Computed values

In3GaTeSe3 (space group Pm, no. 6), Pm order with 28% unlike pairs by r²SCANh (remark: doubtful: it includes the strain energy of another functional's geometry) → energy difference ΔE with respect to the Pm arrangement having 39% dissimilar-atom pairs 0.690 meV/atom